[DFT (PBEsol)] adsorbate-free Ru(0001), band of the W-F stretch of F bonded to W (one mode per cell) at the reacting site after the step WF6 → WF5* + F*, lateral cell size 1.0 nm² (remark: such values missed their lab check in r2SCAN+rVV10; the product may have lower forms): harmonic frequency ω = 671 cm-1
[ωB97M-V/SMD//B3LYP-D4] the second transition state in the aqueous oxidation of the Ge-Si bond of Ge(OH)3-SiH3 (a cluster model of SiGe) by H2O2 with HCl, 3 further explicit waters, etchant at 1 mol/L, its parts already together, multistep oxidation; at this point: Si-O forms and 2 H transfers: IAO-derived charge of the germanium center = 0.87 e, intrinsic atomic orbital (IAO) charge of the departing silicon = 1.00 e
[r2SCAN meta-GGA] a-InGaZnO (In:Ga:Zn = 5:1:3), O atom (bonded to 2 In and 1 Ga at 1.87 to 2.16 Å), quenched, defect-free, sample ID 6 (remark: such values missed their lab check; a learned potential made the glass): ¹⁷O QCC (C_Q) = 5.49 MHz, η (EFG) = 0.32
[r2SCAN ΔSCF on r2SCAN+rVV10 geometries] α-cristobalite SiO2(101) with 4.9 single silanols per nm², C atom (in C6H17HfN2; bonded to 3 H and N; 3.2 Å above the adsorbate-free surface's top heavy atom) of the adsorbed product of the step O-Hf(NEtMe)3* + H2 → O-HfH(NEtMe)2* + HNEtMe (earlier: Hf(NEtMe)4 binds at O-H and loses NEtMe as HNEtMe), coverage 0.61 per nm² (remark: not checked against measurements; the product may have lower forms): core-level C 1s binding-energy shift relative to C bonded to 3 H and N in gaseous Hf(NEtMe)4, a mean over 4 such atoms = 0.40 eV, initial-state C 1s chemical shift relative to C bonded to 3 H and N in gaseous Hf(NEtMe)4, averaged over 4 such sites = 0.78 eV, final-state relaxation contribution to the C 1s BE shift with respect to C bonded to 3 H and N in the gas-phase tetrakis(ethylmethylamido)hafnium molecule, averaged over 4 such atoms = -0.38 eV
[r2SCAN molecular dynamics] O-substituted monolayer MoS2 (2.9 O per nm² on S sites), recoil ejection of MoO2 from the surface, 19.18 eV recoil along the outward surface normal applied to MoO2 as a unit, bridging ligands included, 4 Mo-S and 4 O-Mo surface bonds, Mo 1.66 Å beneath the topmost atom, 1.40 nm² supercell, T = 0 K, single MD trajectory: maximum substrate atom displacement at the moment of MoO2 escape = 1.30 Å
[rev-vdW-DF2 + harmonic transition-state theory] near-surface diffusion of Cl deeper into Al/Ni-terminated NiAl(110), 1.4 Cl atoms/nm² coverage, out of the favoured surface site into the favoured site 2.15 to 4.3 Å below the surface (remark: not checked against measurements; the saddle leads to a state with a displaced host atom): decimal logarithm of the rate constant k in reciprocal seconds at 200 °C = -59.0, decimal logarithm of the rate constant k in reciprocal seconds at 300 °C = -46.6, decimal logarithm of the rate constant k in reciprocal seconds at 400 °C = -37.9
[r2SCAN ΔSCF on r2SCAN+rVV10 geometries] (-111)-oriented monoclinic HfO2 after surface hydroxylation (2.3 × 10¹⁴ terminal and 2.3 × 10¹⁴ bridging OH groups/cm²), F atom (bonded to Hf of the surface) of reacted ClF3 (split into ClF2 (on Hf) and F (on Hf)), at a coverage of 0.76/nm² (remark: not checked against measurements; other products may be lower): F 1s CLS relative to gas-phase ClF3 (F bonded to Cl, averaged over 3 atoms) = -4.26 eV, ΔE_IS(F 1s) relative to F bonded to Cl in gaseous ClF3, averaged over 3 such F atoms = -2.72 eV, screening contribution to the F 1s CLS with respect to F bonded to Cl in ClF3(g), averaged over 3 such reference atoms = -1.54 eV
[rev-vdW-DF2] Cu(dmap) adsorbed on Al-terminated θ-CuAl2(001) precovered with 10.9 O per nm², 1.83 nm² cell, dmap: 1-dimethylamino-2-propoxide (remark: the surface itself rearranges; the layer rearranges into a lower form than its reference): net atoms-in-molecules (AIM) charge of the adsorbate = -0.82 e, change in work function due to adsorption = -0.80 eV, highest harmonic vibrational frequency of the adsorbate = 3058 cm-1
[LAK ΔSCF on r2SCAN geometries] amorphous HfO2 between TiN(001) electrodes, O atom (bonded to 3 Hf at 2.04 to 2.28 Å; 3.4 Å from the defect's centre; 5.2 Å into the amorphous HfO2 from the electrode's outer plane) at N on O's site (2.4 Å into the amorphous HfO2 from the electrode's outer plane) in a stack (remark: atoms' shifts narrowly missed their lab check; one small model of the interface; the stack has a lower, rebuilt form; includes a wider rearrangement of the stack): O 1s CLS vs. the same atom with the defect absent = 0.51 eV
[r2SCAN with a full core hole] amorphous In-Ga oxide (In:Ga = 1:1), O atom (of a hydroxyl; neighbours In at 2.11 Å (which has 5 O), In at 2.12 Å (6 O); H at 0.973 Å; 0.97 Å from the defect) at interstitial H (charge +1; as a hydroxyl; nearest metals In at 2.7 Å, In at 2.7 Å, In at 2.8 Å, Ga at 3.0 Å and Ga at 3.4 Å) (remark: such values missed their lab check; a learned potential made the glass): defect-induced shift of the same atom's O K-edge onset = 2.34 eV, O K-edge NEXAFS centroid shift referenced to the same atom without the defect = 0.95 eV
[LAK on r2SCAN geometries] amorphous In-Zn oxide (In:Zn = 2:1), O atom (bonded to 2 In and 2 Zn; 2.89 Å from the defect) at interstitial H (charge -1; as a hydroxyl; nearest metals Zn at 2.1 Å, Zn at 2.4 Å, In at 2.7 Å, In at 2.8 Å and In at 2.9 Å) (remark: such values missed their lab check; a learned potential made the glass; it may ionize in a larger cell; metals trap two of the electrons, and in HSE06 such forms are almost never as stable as charge +1): ¹⁷O QCC (C_Q) = -1.63 MHz
[rev-vdW-DF2//r2SCAN+rVV10] clean α-Al2O3(1-102) surface, etch step *Al + *OH + HF(g) → *Al-F + H2O(g) (HF turning OH into H2O; once the site has reacted with 1 HF), periodic slab with a lateral area of 1.22 nm² (remark: not checked against measurements): E_ads of the reactant (negative if bound) = -1.33 eV, reaction energy ΔE_r (free reactants → free products) = 1.64 eV, reaction energy from separated reactants to adsorbed products = -0.58 eV
[G0W0@ωB97X-D3(BJ)//ωB97X-D3(BJ)] gaseous CH2Ph, name: benzyl radical (remark: not checked against measurements): electron binding energy of occupied level 1, numbered downward from the highest with degenerate levels taken together = 7.4 eV, electron binding energy of occupied level 2, numbered downward from the highest with degenerate levels taken together = 9.2 eV, electron binding energy of occupied level 3, numbered downward from the highest with degenerate levels taken together = 9.6 eV, electron binding energy of occupied level 4, numbered downward from the highest with degenerate levels taken together = 10.6 eV, electron binding energy of occupied level 5, numbered downward from the highest with degenerate levels taken together = 12.1 eV, electron binding energy of occupied level 6, numbered downward from the highest with degenerate levels taken together = 12.5 eV
[r2SCAN on HSE06 geometries] cubic boron nitride, Be replacing B neighboring H at an interstitial site (Be_B–H_i), charge -1, spin 1/2, about C3v symmetry, nucleus: N with 4 B at 1.56 to 1.58 Å, 3.09 Å from the atom with the most spin, mean of 3 alike (remark: this charge is never the stable one): ¹⁴N nuclear quadrupole coupling constant = -0.06 MHz, spin density integrated over the atom's Voronoi cell = 0.004 electrons
[DFT-LDA] wurtzite ZnS doped with 8.33% Ca on the cation sites, zero stress, one Zn44Ca4S48 SQS supercell, best unconstrained minimum-energy path found for switching 48 f.u. (remark: not checked against measurements): energy barrier to polarisation reversal, ΔE_b = 75.4 meV per formula unit
[PBEsol on HSE06 geometries] zircon (ZrSiO4), F replacing O neighboring P replacing Si (F_O–P_Si), q = -1, S = 1/2, approximately C1 symmetry (remark: this charge is never the stable one): net unpaired spin on all fluorine atoms combined = 0.05 electrons, net unpaired spin on all oxygen atoms combined = 0.23 electrons, net unpaired spin on all phosphorus atoms combined = 0.05 electrons, net unpaired spin on all silicon atoms combined = 0.02 electrons, net unpaired spin on all zirconium atoms combined = 0.65 electrons